Simulation summary

crystal; case; method; remark; result
O-deficient site (V_O) with added F close to the a-HfO2/a-InGaZn4O7 interface; 2.7 Å from interface 1 on the amorphous InGaZn4O7 side; HSE06 hybrid DFT; one site in one model; "net spin polarization N↑ − N↓ in charge state +1 0.00 μ_B; shortest interatomic distance from the F atom to a bonded neighbour, Zn, charge state +1 2.037 Å; IAO charge of the F atom, charge state +1 -0.76 e"
O vacancy with 2 of its neighboring O swapped for 2 N, near the a-Al2O3/a-InGaZnO4 interface; 1.5 Å from interface 1 on the amorphous InGaZnO4 side; HSE06 hybrid DFT; one site in one model; "net spin polarization N↑ − N↓ in charge state +1 1 μ_B; largest Hirshfeld atomic magnetic moment, on N, in charge state +1 0.79 μ_B"
near-interface Ga vacancy with 2 added H in an amorphous Al2O3/amorphous InGa3Zn2O8 stack; 2.2 Å from interface 1 on the amorphous InGa3Zn2O8 side; HSE06 hybrid DFT; one site in one model; net spin polarization N↑ − N↓ in charge state +1 0.00 μ_B
a vacancy of S beside a vacancy of S across the layer in free-standing monolayer SnS (puckered); -; HSE06 hybrid DFT; such sites, shapes and spins missed their lab check; "total spin magnetization for charge state +2 0.0 μ_B; total spin magnetization for charge state +1 1 μ_B; total spin magnetization for charge state 0 0.0 μ_B; total spin magnetization for charge state -1 1 μ_B; total spin magnetization for charge state -2 0.0 μ_B"
a Ga dangling bond (backed by three N) near the interface of Si3N4 on the polar faces of GaN; 0.6 Å into the GaN from interface 1, the Ga face, (0001), of GaN against Si3N4; HSE06 hybrid DFT; one site in one model; "net spin polarization N↑ − N↓ in charge state +1 0.00 μ_B; shortest interatomic distance from the Ga atom to a bonded neighbour, N, charge state +1 1.865 Å; IAO charge of the Ga atom, charge state +1 0.93 e"
La_Mo in free-standing monolayer 2H-MoS2; -; HSE06 hybrid DFT; such sites, shapes and spins missed their lab check; "total spin magnetization for charge state -2 1 μ_B; minimum La–S distance for defect charge -2 2.71 Å; Bader partial charge on the La atom, cell charge -2 1.60 e"
O vacancy close to the Si(001)/SiO2 interface; layer: amorphous SiO2, distance from interface 2: 1.5 Å, bonded atoms: 2 Si; HSE06 hybrid DFT; one site in one model; "net spin polarization N↑ − N↓ in charge state 0 0.00 μ_B; R_min(Si-Si) across the vacancy (charge 0) 2.40 Å"
threefold-coordinated Ge atom bonded to three Si atoms near the interface of strain-relaxed Si0.75Ge0.25(001) with SiO2; distance from interface 2 into the Si0.75Ge0.25: 0.6 Å; HSE06 hybrid DFT; one site in one model; "net spin polarization N↑ − N↓ in charge state 0 1 μ_B; shortest interatomic distance from the Ge atom to a bonded neighbour, Si, charge state 0 2.344 Å; IAO charge of the Ge atom, charge state 0 -0.09 e; largest Hirshfeld atomic magnetic moment, on Ge, in charge state 0 0.59 μ_B"
O-deficient site (V_O) with added H close to the a-HfO2/a-InGaZnO4 interface; 2.4 Å from interface 1 on the amorphous InGaZnO4 side; HSE06 hybrid DFT; "one site in one model; the passivant doesn't stay bonded at the defect; its depth differs with its charge"; "net spin polarization N↑ − N↓ in charge state +3 0.00 μ_B; shortest interatomic distance from the H atom to a bonded neighbour, O, charge state +3 0.974 Å; IAO charge of the H atom, charge state +3 0.39 e"
V_O near the a-SiO2/a-InGaZnO4 interface; distance to interface 1 = 0.3 Å, in a-SiO2, nearest neighbors 1 × In, 1 × Si, 1 × Zn; HSE06 hybrid DFT; one site in one model; "net spin polarization N↑ − N↓ in charge state +1 1 μ_B; minimum Si-Zn distance across the vacancy (q = +1) 2.85 Å; largest Hirshfeld atomic magnetic moment, on Si, in charge state +1 0.39 μ_B"
one Cl atom on free-standing pristine hexagonal bilayer SiO2; where it lands; HSE06-D3(BJ) on r2SCAN+rVV10 geometries; -; "net spin magnetisation 1 μ_B; calculated E_g at Γ (84-atom periodic sheet) 2.70 eV"
N vacancy close to the SiO2/GaN interface for the two polar orientations of GaN; in GaN, 5.9 Å from interface 2 (GaN (000-1), N face, against SiO2), 4 Ga neighbours; HSE06 hybrid DFT; one site in one model; "net spin polarization N↑ − N↓ in charge state 0 1 μ_B; R_min(Ga-Ga) across the vacancy (charge 0) 2.89 Å; largest Hirshfeld atomic magnetic moment, on Ga, in charge state 0 0.16 μ_B"
B interstitial impurity inside a free-standing trigonal-prismatic (2H) MoSe2 monolayer; -; HSE06 hybrid DFT; such sites, shapes and spins missed their lab check; "total spin magnetization for charge state +1 0.0 μ_B; minimum B–Mo distance for defect charge +1 1.97 Å; Bader partial charge on the B atom, cell charge +1 -0.02 e; total spin magnetization for charge state 0 1 μ_B; minimum B–Mo distance for defect charge 0 2.03 Å; Bader partial charge on the B atom, cell charge 0 0.01 e"
single Ta atom on freestanding pristine monolayer WS2 in the 1H phase; at the global minimum of the potential energy surface; r2SCAN+rVV10; a lower state that displaces an atom of the sheet isn't counted; M_tot 1 μ_B
interstitial H near the interface of SiO2 on Si0.5Ge0.5(001) strained to Si; 1.8 Å into the amorphous SiO2 from interface 1, bonded to 1 Si at charge +1, bonded to 1 Si at charge -1; HSE06 hybrid DFT; one site in one model; "net spin polarization N↑ − N↓ in charge state +1 0.00 μ_B; shortest interatomic distance from the H atom to a bonded neighbour, Si, charge state +1 1.493 Å; IAO charge of the H atom, charge state +1 -0.22 e"
P_S defect in a free-standing 1T-SnS2 monolayer; -; HSE06 hybrid DFT; such sites, shapes and spins missed their lab check; "total spin magnetization for charge state +2 1 μ_B; minimum P–S distance for defect charge +2 2.06 Å; Bader partial charge on the P atom, cell charge +2 0.14 e; total spin magnetization for charge state +1 0.0 μ_B; minimum P–S distance for defect charge +1 2.13 Å; Bader partial charge on the P atom, cell charge +1 -0.04 e"